DFT results

Formula  Space group  Method  Refractive index n (λ → ∞)  Optical permittivity ε_opt  n(589 nm)  Optical anisotropy Δn in the long-wavelength limit  Birefringence Δn at 589 nm  Direct optical absorption onset E_onset at 1 μm⁻¹ [eV]
Fe10OF19  Amm2, No. 38  r2SCAN+U shifted to the HSE06 gap  1.61  2.58  1.65  0.082  0.114  3.30